Q: What does r2SCAN+rVV10 give for a-Al27.5Y10.3Ca5.2O47.3N9.7 (remark: a learned potential made the glass)?
A: The density is 3.601 g/cm³, the modulus of elasticity is 123 GPa, the average number of nearest neighbors per cation is 4.87, the mean bond length is 2.054 Å and the E_form is -3.03 eV atom⁻¹.

Task: estimate the r2SCAN+rVV10 result for amorphous germanium-antimony-selenium (13 at.% Ge, 51 at.% Sb and 36 at.% Se) (remark: a learned potential made the glass).
Answer: density 5.488 g/cm³, modulus of elasticity 26.1 GPa, ⟨CN⟩ 2.86, mean bond length 2.694 Å and E_form -0.0430 eV atom⁻¹

Task: estimate the r2SCAN+rVV10 result for a-Zr21Hf8.7Ge3.7O66.7 (remark: a learned potential made the glass).
Answer: density 6.413 g/cm³, modulus of elasticity 134 GPa, average number of nearest neighbors per cation 6.35, mean bond length 2.102 Å and E_form -3.47 eV atom⁻¹

Q: What does r2SCAN+rVV10 give for a-Sn19.2In13.6W2.1O65.1 (remark: a learned potential made the glass)?
A: The density is 6.626 g/cm³, the modulus of elasticity is 111 GPa, the average number of nearest neighbors per cation is 5.73, the mean bond length is 2.092 Å and the E_form is -1.79 eV atom⁻¹.

Task: estimate the r2SCAN+rVV10 result for a-Si:H (57 at.% Si and 43 at.% H, ρ = 1.748 g/cm³) (remark: a learned potential made the glass).
Answer: modulus of elasticity 42.9 GPa, ⟨CN⟩ 3.99, mean bond length 2.344 Å, E_form 0.162 eV atom⁻¹ and pressure 0.79 GPa

Q: What does r2SCAN+rVV10 give for a-Zn26.1Sn8.8Si7.1O58 (remark: a learned potential made the glass)?
A: The density is 5.303 g/cm³, the modulus of elasticity is 97.9 GPa, the average number of nearest neighbors per cation is 4.58, the mean bond length is 1.959 Å and the E_form is -1.91 eV atom⁻¹.

Q: What does r2SCAN meta-GGA give for amorphous cobalt-yttrium alloy (81 at.% Co and 19 at.% Y) (remark: a learned potential made the glass)?
A: The density is 7.458 g/cm³, the ⟨CN⟩ is 12.1, the mean bond length is 2.708 Å and the E_form is 0.0144 eV atom⁻¹.

Task: estimate the r2SCAN meta-GGA result for amorphous arsenic-selenium (17 at.% As and 83 at.% Se) (remark: a learned potential made the glass).
Answer: ε_s 9.65

Task: estimate the r2SCAN meta-GGA result for amorphous germanium-arsenic-selenium (32 at.% Ge, 5 at.% As and 63 at.% Se) (remark: a learned potential made the glass).
Answer: ε_s 9.39

Task: estimate the r2SCAN with HSE06's shift result for a-Si25.2Al6.6B3.1O65 (remark: a learned potential made the glass).
Answer: computed Tauc bandgap E_g 7.10 eV and n(633 nm) 1.485

Q: What does r2SCAN+rVV10 give for a-In25.6Sn9Zr3O62.4 (remark: a learned potential made the glass)?
A: The density is 6.653 g/cm³, the modulus of elasticity is 112 GPa, the average number of nearest neighbors per cation is 5.77, the mean bond length is 2.133 Å and the E_form is -1.94 eV atom⁻¹.

Q: What does r2SCAN meta-GGA give for a-SiN (ρ = 2.971 g/cm³) (remark: a learned potential made the glass)?
A: The ε_s is 10.4.

Q: What does r2SCAN+rVV10 give for amorphous B66P19Si15 oxide (remark: a learned potential made the glass)?
A: The density is 2.106 g/cm³, the modulus of elasticity is 39.7 GPa, the average number of nearest neighbors per cation is 3.42, the mean bond length is 1.453 Å and the E_form is -2.53 eV atom⁻¹.

Task: estimate the r2SCAN meta-GGA result for amorphous Ta51Ti49 (remark: a learned potential made the glass).
Answer: density 10.78 g/cm³, ⟨CN⟩ 12.6, mean bond length 2.947 Å and E_form 0.141 eV atom⁻¹

Q: What does r2SCAN+rVV10 give for amorphous Si92Ca8 oxynitride with 76% N (remark: a learned potential made the glass)?
A: The density is 2.951 g/cm³, the modulus of elasticity is 197 GPa, the average number of nearest neighbors per cation is 4.21, the mean bond length is 1.818 Å and the E_form is -1.49 eV atom⁻¹.

Task: estimate the r2SCAN+rVV10 result for amorphous germanium-sulfur (49 at.% Ge and 51 at.% S) (remark: a learned potential made the glass).
Answer: density 3.666 g/cm³, modulus of elasticity 38.0 GPa, ⟨CN⟩ 2.95, mean bond length 2.354 Å and E_form -0.174 eV atom⁻¹

Q: What does r2SCAN+rVV10 give for amorphous Hf58Si22Zr20 oxide (remark: a learned potential made the glass)?
A: The density is 7.106 g/cm³, the modulus of elasticity is 136 GPa, the average number of nearest neighbors per cation is 5.87, the mean bond length is 2.038 Å and the E_form is -3.53 eV atom⁻¹.

Q: What does r2SCAN meta-GGA give for amorphous Zr84Sc16 oxynitride with 47% N (remark: a learned potential made the glass)?
A: The ε_s is 27.4.

Q: What does r2SCAN+rVV10 give for a-Si24.1Mg6.6La4.3Al3.9O48.8N12.2 (remark: a learned potential made the glass)?
A: The density is 3.200 g/cm³, the modulus of elasticity is 103 GPa, the average number of nearest neighbors per cation is 4.46, the mean bond length is 1.895 Å and the E_form is -2.68 eV atom⁻¹.

Task: estimate the r2SCAN with HSE06's shift result for amorphous antimony-tellurium-sulfur (49 at.% Sb, 32 at.% Te and 19 at.% S) (remark: a learned potential made the glass; this method failed a lab check: Tauc gap, between like materials).
Answer: computed Tauc bandgap E_g 0.658 eV

Q: What does r2SCAN+rVV10 give for amorphous Al88Hf12 oxide (remark: a learned potential made the glass)?
A: The density is 4.166 g/cm³, the modulus of elasticity is 163 GPa, the average number of nearest neighbors per cation is 4.81, the mean bond length is 1.856 Å and the E_form is -3.29 eV atom⁻¹.

Task: estimate the r2SCAN+rVV10 result for a-Ti19.5La16.6O63.9 (remark: a learned potential made the glass).
Answer: density 5.197 g/cm³, modulus of elasticity 104 GPa, average number of nearest neighbors per cation 6.43, mean bond length 2.253 Å and E_form -3.59 eV atom⁻¹

Task: estimate the r2SCAN meta-GGA result for amorphous In63Zn37 oxide (remark: a learned potential made the glass).
Answer: ε_s 14.7

Q: What does r2SCAN meta-GGA give for a-Al19.6Mg10.5Si8.2B7.3O28.8N25.6 (remark: a learned potential made the glass)?
A: The ε_s is 8.46.